We ran optB88-vdW//r2SCAN+rVV10 on the reaction SiMe3(NHSiMe3) → hmds* + H* (by N-H scission, opening one of the surface's Si-O bonds; SiMe3(NHSiMe3) = hexamethyldisilazane) on amorphous SiO2 with 4.1 OH per nm² (1.45 nm² cell) (remark: r2SCAN+rVV10 missed its lab check on barriers; one patch of a glass that a learned potential made; the slab has a lower form) and found that its transition-state energy relative to the separated reactants is -0.17 eV.